[vdW-DF3-opt1] Mg3Al2P4 (C2/c), at 6 GPa: orientationally averaged effective hole mass (harmonic average) = 0.450 m_0
[r2SCAN] moissanite-6H (SiC), +1.8% shear deformation between [11-20] and [1-100]: orientationally averaged effective hole mass (harmonic average) = 0.672 m_0, E(ε) − E(0) = 2.171 meV atom⁻¹, shear stress τ = 3.737 GPa; vs experiment: unstrained SiC (6H, P63mc): hole mass 1 m_e (single overall value)
[EV93] C8H6N2O2Se4 (No. 2), keeping the C8H6N2O2S4 lattice: orientationally averaged effective hole mass (harmonic average) = 0.411 m_0
[SG4] Li2CdGeSe2Te2 (No. 42) (remark: doubtful): orientationally averaged effective hole mass (harmonic average) = 0.712 m_0
[r²SCAN+D3(BJ)] CuNCO (No. 11), (001) in-plane biaxial strain of +1.5% (remark: doubtful): orientationally averaged effective hole mass (harmonic average) = 1.622 m_0
[r2SCAN] Mg2SiS4 (No. 164): orientationally averaged effective hole mass (harmonic average) = 2.416 m_0, arithmetic mean of the Voigt and Reuss shear moduli = 30.10 GPa, Young's modulus E in the Hill approximation = 77.08 GPa, elastic modulus C11 = 85.77 GPa, elastic modulus C12 = 41.88 GPa
[PBEsol] CsKSF6 (No. 149) (remark: doubtful): orientationally averaged effective hole mass (harmonic average) = 4.047 m_0
[PBEsol] LiBSe2 (I-42d), -1% uniaxial strain along [001]: orientationally averaged effective hole mass (harmonic average) = 0.362 m_0, median optical transition energy E_med = 5.758 eV, E(ε) − E(0) = 0.223 meV atom⁻¹, uniaxial stress (tension positive) = -0.305 GPa
[r²SCAN+D3(BJ)] Mo2VReS8 (Imm2): orientationally averaged effective hole mass (harmonic average) = 0.833 m_0
[rVV10] C6H8B2O4 (No. 2), (010) in-plane biaxial strain of +1.2% (remark: doubtful): orientationally averaged effective hole mass (harmonic average) = 1.678 m_0
[LDA] LiLuRhSb (No. 216): orientationally averaged effective hole mass (harmonic average) = 0.263 m_0
[GLLB-SC] AlAsO4 (No. 20), (001) in-plane biaxial strain of -2%: orientationally averaged effective hole mass (harmonic average) = 3.009 m_0
[r²SCAN+D3(BJ)] Cl3F (No. 36): orientationally averaged effective hole mass (harmonic average) = 3.210 m_0
[PBEsol] alpha-Si3N4, +5.4% shear deformation between [0001] and [11-20] (remark: doubtful): orientationally averaged effective hole mass (harmonic average) = 1.357 m_0
[LDA] SrGe2I6 (C2/m), +1% biaxial strain in the (001) plane (remark: doubtful): orientationally averaged effective hole mass (harmonic average) = 0.733 m_0
[r2SCAN] GaB4As3PSb (No. 1), (100) in-plane biaxial strain of -2%: orientationally averaged effective hole mass (harmonic average) = 0.230 m_0, E(ε) − E(0) = 11.78 meV atom⁻¹, mean in-plane stress σ_∥ (positive = tensile) = -6.163 GPa
[AK13] RbLi3In4H4 (No. 6) (remark: doubtful): orientationally averaged effective hole mass (harmonic average) = 0.096 m_0
[r2SCAN] Cd2SSe (P3m1), +1.12% shear strain between [11-20] and [1-100]: orientationally averaged effective hole mass (harmonic average) = 0.355 m_0, E(ε) − E(0) = 0.171 meV atom⁻¹, shear stress τ = 0.169 GPa
[rVV10] C6H8Br2N2Ni (No. 13), keeping the C6H8Cl2N2Ni lattice (remark: doubtful): orientationally averaged effective hole mass (harmonic average) = 2.348 m_0
[SG4] C10H10O4Te2 (No. 2), at p = 0.5 GPa: orientationally averaged effective hole mass (harmonic average) = 1.182 m_0
[SCAN] MgAl2O4 spinel (Fd-3m), -1% biaxial strain in the (110) plane: orientationally averaged effective hole mass (harmonic average) = 2.078 m_0
[r2SCAN] TiSi2C3 (No. 36): orientationally averaged effective hole mass (harmonic average) = 0.832 m_0
[rMS-RPBEl] NaBaTiBiO6 (No. 216) (remark: doubtful): orientationally averaged effective hole mass (harmonic average) = 1.375 m_0
[r2SCAN] Be2Zn5S7 (R3m), +2% biaxial strain in the (0001) plane: orientationally averaged effective hole mass (harmonic average) = 0.590 m_0, E(ε) − E(0) = 7.370 meV atom⁻¹, mean in-plane stress σ_∥ (positive = tensile) = 3.164 GPa
[LDA] Ag4SiGeS6 (No. 8): orientationally averaged effective hole mass (harmonic average) = 0.897 m_0
[r2SCAN] NiNa2Mn2O6 (No. 146), keeping the NiAg2Mn2O6 lattice (remark: doubtful): orientationally averaged effective hole mass (harmonic average) = 6.320 m_0
[r²SCAN+rVV10] SrCaSCl2 (No. 10): orientationally averaged effective hole mass (harmonic average) = 1.140 m_0
[rVV10] C9H7N5 (No. 2), at p = 3 GPa (remark: doubtful): orientationally averaged effective hole mass (harmonic average) = 2.939 m_0
[rev-vdW-DF2] WMoTe4 (Cmm2) (remark: doubtful): orientationally averaged effective hole mass (harmonic average) = 1.682 m_0
[rVV10] C16F8I2 (No. 14) (remark: doubtful): orientationally averaged effective hole mass (harmonic average) = 3.905 m_0
[r²SCAN+rVV10] ordered MoS1.5Te0.5, atomically thin sheet: orientationally averaged effective hole mass (harmonic average) = 3.484 m_0
[rVV10] C28H30O2S2 (P-1), at 1.5 GPa (remark: doubtful: the cell isn't fully relaxed): orientationally averaged effective hole mass (harmonic average) = 1.783 m_0